Computed values

Calculations on NaMgPSO3·9H2O (space group P2_1, monoclinic) with r2SCAN+rVV10 shifted to the HSE06 gap yield a long-wavelength refractive index of 1.54, an electronic dielectric constant of 2.37, a n(589 nm) of 1.55, a Δn (long-wavelength limit) of 0.030, a birefringence value (Δn) at λ = 589 nm of 0.032 and an Abbe number of 55.
With DFT-r2SCAN, we obtain for Mn9Ti2Hf (space group C2/m, monoclinic) a principal EFG component Vzz at the Hf site of -7.32 ×10²¹ V/m², an asymmetry parameter of the electric field gradient at Hf of 0.71, an absolute value of eQV_zz/h at the hafnium nucleus of 597 MHz, a highest zero-field quadrupole resonance frequency of the Hf nuclei of 121 MHz, a principal EFG component Vzz at the Ti site of -1.16 ×10²¹ V/m² and an asymmetry parameter of the electric field gradient at Ti of 0.43.
Calculations on Zn8Sr3Ba (space group P3m1, trigonal) with DFT-r2SCAN yield a bulk modulus of 38 GPa.
Calculations on Nb3Ni (space group Cmmm) with DFT-r2SCAN (remark: metallic, and in good metals electrons carry most of the heat) yield a bulk/shear modulus ratio of 3.16, a vl of 5.50 km s⁻¹, a transverse elastic wave velocity vt of 2.59 km s⁻¹, a Debye-averaged speed of sound of 2.92 km s⁻¹, a ΘD of 344 K and a minimum phonon thermal conductivity of 0.93 W/(m K).
Calculations on Pb3Li2Br8 (space group C2/m, monoclinic) with DFT-HSE06 yield a theoretical Eg (direct) of 3.74 eV, a theoretical electronic band gap Eg with SOC included of 3.22 eV and a theoretical smallest same-k valence-to-conduction gap with SOC of 3.22 eV.
Calculations on ScAgCaS3 (space group P2_1/m, monoclinic) with DFT-r2SCAN yield a density-of-states mass of conduction electrons of 0.75 m₀, an effective conduction band density of states (300 K) of 1.6e+19 cm⁻³, a spacing of the two lowest CBs of 0.26 eV, a mh* of 0.62 m₀, a density-of-states mass md* for holes of 0.87 m₀ and an effective density of states in the valence band at room temperature of 2e+19 cm⁻³.
With r2SCAN shifted to the HSE06 gap, we obtain for HgRbClF2 (space group P4/mmm, tetragonal) a n⊥c (λ = 589 nm) of 1.73 and a real part of the refractive index for E ∥ c at 589 nm of 1.90.
With DFT-r2SCAN, we obtain for Mo4SiB (space group P4/mcc, tetragonal) an ε″ (interband, 0.5 eV) of 102, an ε″ (interband, 0.75 eV) of 52, an ε″ (interband, 1 eV) of 38, an ε″ (interband, 1.25 eV) of 28, an ε″ (interband, 1.5 eV) of 30 and an ε″ (interband, 2 eV) of 28.
Calculations on Mg3AsP (space group P21/m) with r2SCAN+rVV10 yield a Mg–P nearest-neighbor distance of 2.47 Å and a Mg–As nearest-neighbor distance of 2.68 Å.
With DFT-r2SCAN, we obtain for Tb5Zr3Ni16As12 (space group P-62m) an electron occupation of the 5d subshell per terbium atom of 2.4, a DOS-weighted average of E − EF over occupied Tb 5d states of -3.21 eV, an electron occupation of the 4d subshell per zirconium atom of 3.3, a DOS-weighted average of E − EF over occupied Zr 4d states of -3.12 eV, an electron occupation of the 3d subshell per nickel atom of 8.9 and a DOS-weighted average of E − EF over occupied Ni 3d states of -2.09 eV.
With r2SCAN+rVV10, we obtain for Mn2PtS6 (space group C2/m) a mean Mn spin magnetic moment including the spin polarization it induces of 3 Bohr magnetons.
With DFT-r2SCAN, we obtain for AlCuCa2O5 (space group Ima2, orthorhombic) a maximum sphere-projected spin moment of 0.77 Bohr magnetons, an average spin splitting in the highest 1 eV of occupied states of 0.022 eV, a splitting between spin-up and spin-down bands averaged over the bottom 1 eV of empty states of 0.016 eV and an energy difference E_non-AM − EAM between the most stable non-altermagnetic and altermagnetic orders of 2.6 meV per magnetic atom.